compound  symmetry  case  functional  remark  result  observed
BaS4Tb2  Pnma, #62  Tb vacancy (VTb), 4c position, (x, y, z) = (0.07, 0.25, 0.39), growth chemical potentials minimizing the defect's E_form  r2SCAN+rVV10 with HSE06 band edges  further charges may be stable  formation energy with Fermi level in mid gap 2.58 eV  -
In3Sc2Se6Y (131)  C2/m, #12  top layer 2 Se, then YSc2In3Se2, from the bulk band edges  hybrid DFT (HSE06)  -  ionization potential 3.61 eV  -
Mg2ZnP2  P3m1  Mg on Zn's site, in the growth that favours it most  r2SCAN with HSE06 band edges  -  formation energy with Fermi level in mid gap 0.15 eV  -
MgO6Sr2Te  C2/m, #12  Mg vacancy (VMg)  r2SCAN with HSE06 band edges  -  unpaired electrons (charge -1) 1; unpaired electrons (charge -2) 0.00  -
CaO12S3Zr  R3c, #161  Zr on the Ca site (ZrCa)  hybrid DFT (HSE06)  further charges may be stable  transition level above valence band (+2/+1) 4.47 eV; transition level below conduction band (+2/+1) 1.43 eV  -
BeZnSi2P4  I-4  Zn vacancy  r2SCAN with HSE06 band edges  further charges may be stable  unpaired electrons (charge +2) 0.00; unpaired electrons (charge -1) 1; unpaired electrons (charge -2) 0.00  -
4H-CSi  -  C–Mg complex (C_i–Mg_Si)  hybrid DFT (HSE06)  Mg_Si–C_i(+2) can rearrange into a lower defect; Mg_Si–C_i can rearrange into a lower defect  net spin moment (charge +2) 0 μB  -
2H-WSe2  P63/mmc  interstitial Zn  hybrid DFT (HSE06)  further charges may be stable  transition level above valence band (+2/+1) 0.54 eV; transition level below conduction band (+2/+1) 0.98 eV; transition level above valence band (+1/0) 0.90 eV; transition level below conduction band (+1/0) 0.62 eV  -
Pb0.5La0.5Se  Fm-3m, #225  random alloy  r2SCAN+rVV10  The cell didn't keep the structure that is given, since its atoms moved up to 1.4 Å from their sites, so its values are those of a distorted form  formation energy -1.44 eV/atom  -
MgZnSeS  R3m  N on S's site  DD-RSH-CAM  further charges may be stable  transition level above valence band (+1/0) 0.32 eV; transition level below conduction band (+1/0) 3.54 eV; transition level above valence band (0/-1) 0.76 eV; transition level below conduction band (0/-1) 3.10 eV  -
Zn2SiO4-III  Pnma  -  DFT (r2SCAN)  -  energy above hull 14 meV/atom; cohesive energy 4.96 eV/atom; density 4.27 g/cm³  Zn2SiO4 (willemite, R-3): density = 3.9 g/cm³
rock-salt MgS  Fm-3m, #225  P-on-S substitution (PS)  r2SCAN with HSE06 band edges  -  zero phonon line (electron capture at charge 0) 2.44 eV; relaxation energy (electron capture at charge 0) 0.66 eV; mean phonon energy (electron capture at charge 0) 40 meV; lower bound on the Huang Rhys factor (electron capture at charge 0) 16.3; classical barrier to nonradiative capture (electron capture at charge 0) 1.21 eV; emission peak if radiative (electron capture at charge 0) 1.78 eV  -
Mg3Te2Se  Cc  Mn on Mg's site, site 4a at 0.03 0.42 0.02  r2SCAN+rVV10 with HSE06 band edges  further charges may be stable  unpaired electrons (charge +1) 4; unpaired electrons (charge 0) 5  -
low-temperature monoclinic BaBiO3  P21/c  Bi vacancy, site 2d at 0.5 0 0.5, in the growth that favours it most  r2SCAN with HSE06 band edges  further charges may be stable  formation energy with Fermi level in mid gap 1.42 eV  -
α-quartz O2Si  P3_221, #154  Mg–C complex (MgSi–CO)  hybrid DFT (HSE06)  C_O–Mg_Si(+1) may not be converged  binding energy (positive if they attract) (C_O(+2) + Mg_Si(-1) → C_O–Mg_Si(+1)) 7.66 eV  -
RbMnF4·H2O (101)  C2/c, #15  top layer H (out of FH), then Rb, F (out of FH) and O, from the bulk band edges  r2SCAN+U  -  electron affinity 3.31 eV  -
HfS2  Fd-3m, #227  Nb-on-Hf substitution (NbHf)  r2SCAN with HSE06 band edges  -  zero phonon line (hole capture at charge 0) 1.08 eV; relaxation energy (hole capture at charge 0) 0.34 eV; mean phonon energy (hole capture at charge 0) 34 meV; lower bound on the Huang Rhys factor (hole capture at charge 0) 10.0; classical barrier to nonradiative capture (hole capture at charge 0) 0.41 eV; emission peak if radiative (hole capture at charge 0) 0.74 eV  -
BaMnSb2 (105)  I4/mmm, #139  top layer a half layer of Sb, then Mn  r2SCAN+rVV10  -  work function 3.38 eV  -
SiTh (101)  Pnma, #62  top layer Th, then Th and Si  DFT (r2SCAN)  -  surface energy 1.54 J/m2  -
YScSe3  C2/m  Zr on Y's site, in the growth that favours it most  r2SCAN+rVV10 with HSE06 band edges  -  formation energy with Fermi level in mid gap -0.36 eV  -
Sn4P3  R-3m  (10-14) surface, ending in Sn over P  DFT (r2SCAN)  -  work function 4.26 eV  -
N12P6SeZn4 (110)  I-43m, #217  top layer a half layer of P, then 2 N, from the bulk band edges  hybrid DFT (HSE06)  -  electron affinity 2.01 eV  -
B12H12Sr (10-10)  P31c, #159  top layer H, then a half layer of H, BH and BH, from the bulk band edges  hybrid DFT (HSE06)  -  ionization potential 8.55 eV  -
LaO6SbTi (10-10)  P-31c, #163  top layer a half layer of La2O4, then TiSb  DFT (r2SCAN)  -  filled surface states above valence top 0.38 eV; tensile surface stress averaged over directions -0.4 N/m  -